hcp Ag, +2% equibiaxial strain in (112̄0), other strain components zero by HSEsol => calculated band-gap energy 0.00 eV [measured: unstrained Ag (phase not stated): band gap = 0 eV (a metal, no gap)]